Computed values

HSE06-D3(BJ)//r2SCAN+rVV10 run on H-terminated Ge(100)-(2×1), one H per surface dimer atom, reaction Ge-H* + BCl3 → Ge-BCl2* + HCl, 1.28 nm² cell (remark: not checked against measurements) finished: energy of the adsorbed products relative to the separated reactants = 0.14 eV, ΔE, separated reactants → separated products = 0.37 eV, ΔE_des (gaseous product) = 0.22 eV